Simulation summary

C18H28Br2O2 [P-1] by r2SCAN+rVV10 -> density of states effective mass for electrons 8.4 m_e, electron effective density of states (Nc) at 300 K 6.1e+20 per cm³, splitting between the lowest and second-lowest conduction bands 0.16 eV, valence-band hole effective mass 9.6 m_e, density of states effective mass of holes 8.9 m_e, effective density of states for holes at T = 300 K 6.7e+20 per cm³
K4Ca(CN2)3 [Im-3m] by DFT-r2SCAN -> r2SCAN band gap without spin-orbit coupling 3.99 eV
UMn2Na3Se6 [C2/m] by DFT-r2SCAN -> distance between the nearest manganese and selenium atoms 2.74 Å, distance between the nearest uranium and selenium atoms 2.77 Å, distance between the nearest sodium and selenium atoms 2.97 Å
AlAgFr2Cl6 [Fm-3m] by r2SCAN+rVV10 shifted to the HSE06 gap -> direct absorption onset at α = 10 μm⁻¹ 6.36 eV, 589 nm absorption coefficient due to k-conserving transitions 0.00 per μm, photovoltaic efficiency limit of a 0.5 μm film from direct optical transitions 0.0 %
GaIn2Ag8 [C2/m] by DFT-r2SCAN -> ratio of absorption cross-section to particle volume for a small sphere suspended in water at wavelengths of 400 to 700 nm 16 μm²/μm³, ratio of absorption cross-section to particle volume for a small sphere suspended in water at wavelengths of 700 to 1350 nm 2.2 μm²/μm³
As2Cl4F6 [P4/n] by r2SCAN+rVV10 -> B_0 16 GPa
Ta(PO4)2 [Pnma] by DFT-r2SCAN -> electric field gradient (EFG) V_zz at tantalum nuclei 9.60 ×10²¹ V/m², quadrupole asymmetry parameter for tantalum 0.74, magnitude of C_Q(Ta) 736 MHz, highest Ta NQR frequency 149 MHz
AgCa2Sb [Fm-3m] by r2SCAN+rVV10 -> average QTAIM atomic volume of Ca 14.8 Å³, average QTAIM atomic volume of Ag 32.1 Å³, average QTAIM atomic volume of Sb 42.9 Å³
CmCO [C2/m] by DFT-r2SCAN -> electron band mass 1.10 m_e
double perovskite CrMnLa2O6 by r2SCAN+U -> effective mass of holes in the b direction 0.87 m_e, hole mass along the a-axis 0.90 m_e
C9H12N2O5 [P21] by r2SCAN+rVV10 -> enthalpy of formation -0.5 eV atom⁻¹
In9Mg3Ba [C2/m] by DFT-r2SCAN -> computed VBM–CBM gap 0.0 eV